| Formula | Case | Method | Remark | Result |
|---|---|---|---|---|
| amorphous Al2O3 surface with OH at an areal density of 7.2 nm⁻² | surface Al atom (bonded to 3 O, and to N of the adsorbate; 0.7 Å below the adsorbate-free surface's top heavy atom) beside intact adsorbed NH, adsorption density 0.90 nm⁻² | HSE06 ΔSCF on r2SCAN+rVV10 geometries | one small patch, and a learned potential made the glass; the surface is metastable, as it has a lower form; its calibration, in a metal, may not carry over; at best metastable, as a reacted form is lower; a bond of the surface opens | EB(Al 2p3/2) (adsorbate-free surface E_vac = 0, calibrated to one experimental line) 79.24 eV |
| clean (110)-oriented NiAl surface | surface Al atom (bonded to 6 Ni and 3 Al, and to O of the adsorbate; 0.2 Å above the adsorbate-free surface's top heavy atom) beside intact adsorbed Ti(OMe)4, adsorption density 1.08 nm⁻² | RPBE ΔSCF on r2SCAN+rVV10 geometries | its lab check passed, but had no case like this; its calibration, in a metal, may not carry over | Al 2p3/2 XPS peak position on a Fermi-referenced binding-energy scale calibrated with one measured line 72.81 eV |
| α-cristobalite SiO2(101) surface with 2.4 OSi(CH3)3 and 2.4 OH groups per nm² | Al atom (bonded to 3 C, and to O of the surface) of intact adsorbed AlEt3, adsorption density 0.61 nm⁻² | HSE06 ΔSCF on r2SCAN+rVV10 geometries | its lab check passed, but had no case like this; one of several forms of this termination; its calibration, in a metal, may not carry over | EB(Al 2p3/2) (adsorbate-free surface E_vac = 0, calibrated to one experimental line) 76.82 eV |
| clean (110)-oriented RuAl surface | surface Al atom (bonded to 6 Ru and 3 Al, and to C and Co of the adsorbate; 0.1 Å below the adsorbate-free surface's top heavy atom) beside reacted Co(CO)3(NO) (split into C2CoNO3 (on Al and Ru) and CO (on Ru)), adsorption density 1.00 nm⁻² | PBEsol ΔSCF on r2SCAN+rVV10 geometries | its lab check passed, but had no case like this; its calibration, in a metal, may not carry over; other products may be lower | Al 2p3/2 XPS peak position on a Fermi-referenced binding-energy scale calibrated with one measured line 72.08 eV |
| bare AlN(10-10) | surface Al atom (bonded to 3 N, and to F of the adsorbate; level with the adsorbate-free surface's top heavy atom; Al-N 1.82 to 2.05 Å, Al-adsorbate F 1.76 Å) beside intact adsorbed WF6, coverage 1.08 per nm² | PBEsol ΔSCF on r2SCAN+rVV10 geometries | its lab check passed, but had no case like this; partly dissociated, with a bond stretched by over 18%; its calibration, in a metal, may not carry over; at best metastable, as a reacted form is lower | EB(Al 2p3/2) (adsorbate-free surface E_vac = 0, calibrated to one experimental line) 79.07 eV |
| uncovered (111) face of aluminum | surface Al atom (bonded to 9 Al, and to Ru of the adsorbate; 0.2 Å above the adsorbate-free surface's top heavy atom; one of 3 alike) beside the adsorbed product of the step Ru(dmbd)(CO)3 → Ru(dmbd)(CO)2* + CO* (dmbd = 2,3-dimethylbutadiene), adsorption density 0.91 nm⁻² | r2SCAN ΔSCF on r2SCAN+rVV10 geometries | its lab check passed, but had no case like this; the product may have lower forms | Al 2p3/2 XPS peak position on a Fermi-referenced binding-energy scale calibrated with one measured line 72.84 eV; EB(Al 2p3/2) − EB(substrate Al 2p3/2) 0.19 eV; initial-state contribution to the Al 2p3/2 core-level shift relative to the substrate peak 0.26 eV; final-state relaxation term in BE(Al 2p3/2) − BE(substrate Al 2p3/2) -0.07 eV |
| unpassivated silicon (100) in the p(2×2) tilted-dimer structure | Al atom (in CH3AlCl; bonded to C and Cl, and to 2 Si of the surface) of reacted AlMe2Cl (split into CH3AlCl (on Si) and CH3 (on Si)), adsorption density 0.85 nm⁻² | HSE06 ΔSCF on r2SCAN+rVV10 geometries | its lab check passed, but had no case like this; its calibration, in a metal, may not carry over; other products may be lower | EB(Al 2p3/2) (adsorbate-free surface E_vac = 0, calibrated to one experimental line) 77.83 eV |